* amorphous Al2O3 with 7.2 OH per nm², Mo atom (bonded to 5 Cl, and to O of the surface) of intact adsorbed MoCl5, coverage 0.90 per nm²: r2SCAN on r2SCAN+rVV10 geometries (remark: one small patch, and a learned potential made the glass; the surface is metastable, as it has a lower form) Bader atomic charge q(Mo) in the electronic ground state 2.15 e, m_spin at the Mo site (ground state) 0.85 μ_B